O vacancy near the interface of amorphous Al2O3 on one-layer WSe2, within a-Al2O3, 3.8 Å beyond interface 2, first shell of 3 Al by HSE06+D3(BJ) (remark: one site in one model; one charge is only metastable; not converged with the cell's size; a lower structure may be missing; this method missed its lab check) → trap energy above the valence band of 1L WSe2, +2/+1 transition 2.13 eV, adiabatic (+2/+1) trap level below the monolayer WSe2 conduction band -0.38 eV, trap energy E_T − E_V for the +2/+1 transition, with respect to the a-Al2O3 valence band 4.41 eV, E_CBM(a-Al2O3) − ε(+2/+1) 1.03 eV